Calculations on F_O in low-density a-InGaZnO₄ (5.24 g/cm³) (at an O site originally bonded to Zn at 2.00 Å, In at 2.04 Å, In at 2.05 Å) with HSE06 (remark: a learned potential made the glass; not checked against measurements; one site in one model) yield a Fermi level, counted upwards from the conduction band minimum, at which the ion takes two electrons and parts into a neutral O vacancy and a distant ion (charge +1) of 0.34 eV.
Calculations on F on O's site in amorphous In-Zn oxide (In:Zn = 1:5) (at an O site originally bonded to Zn at 1.93 Å, Zn at 1.99 Å, Zn at 2.04 Å, Zn at 2.07 Å) with HISS (remark: a learned potential made the glass; not checked against measurements; one site in one model) yield a Fermi level, counted upwards from the conduction band minimum, at which the ion takes two electrons and parts into a neutral O vacancy and a distant ion (charge +1) of 1.36 eV.